First-principles data

Crystal, Space group, Theory, Electrical conductivity per relaxation time σ/τ of the undoped material at 600 K [×10¹⁸ per Ω m s], Electrical conductivity per relaxation time σ/τ of the undoped material at 900 K [×10¹⁸ per Ω m s]
BiBa4PO, I4mm, HSE06 + spin-orbit coupling, 0.0036, 0.058